DFT results

At the r²SCAN on HSE06 geometries level, the vacancy–niobium complex (V(O)–Nb(Zr)) in baddeleyite (zirconium(IV) oxide) (charge +2, spin 1/2, on the O site with 3 Zr at a mean 2.09 Å, about C1 symmetry, nucleus: Zr with 6 O at 2.04 to 2.24 Å, 3.57 Å from the atom with the most spin) (remark: hardly checked against measurements for such a metal; the isotropic part lacks core polarization; in a test radical the isotropic part was over 25% off the all-electron value) shows an anisotropic component (A∥ − A_iso)/2 of the ⁹¹Zr hyperfine tensor of -2.66 MHz.